Computed values

formula  symmetry  system  functional  remark  net magnetic moment of the simulation cell (spin only) [μ_B]  largest on-site spin moment [μ_B]
Mn2SCl2  C2/m  neutral Mn vacancy, 30-atom cell  rVV10  -  3  4.311
stannite Cu2CdSnS4  I-42m  Na substituting for Sn, 1 in 4  r2SCAN+rVV10  doubtful: the moment doesn't fit the electron count, so bands are partly filled on this k-mesh  1.548  0.097